3C-carborundum (space group F-43m, No. 216), fluorine incorporated on the carbon sublattice, charge +2, 1 unpaired electron by r2SCAN meta-GGA (remark: rough, as an atom is too loosely held to be harmonic) → stretching force constant between F and Si (the nearest Si) 3.1 eV/Å², stretching force constant between F and Si (the 2nd to 4th nearest Si) -1.1 eV/Å²